DFT results

We ran HSE06 on r2SCAN geometries on an O atom (bonded to 1 In and 2 Zn; to 2 In and 2 Zn without the defect; 3.61 Å from the defect) at an O vacancy holding two H (charge 0; as two H on metals; the missing O was bonded to 2 In and 1 Ga; nearest metals Ga at 1.7 Å, In at 2.0 Å, In at 2.4 Å, Ga at 3.3 Å and Zn at 3.8 Å) in low-density amorphous InGaZnO4 (4.75 g/cm³) (remark: such values missed their lab check; a learned potential made the glass) and found that its quadrupole coupling C_Q of ¹⁷O is 4.83 MHz.